DFT results

Within r²SCAN+rVV10, a surface Ge atom (bonded to O and 3 Ge; 1.7 Å below the surface's top heavy atom; one of 4 alike) of Ge(100)-(2×1) slab with one OH at the same end of every dimer in a row and one H at the opposite end is found to have a bond length Ge-O of 1.80 Å, a shortest bond length Ge-Ge of 2.44 Å and a longest bond length Ge-Ge of 2.51 Å.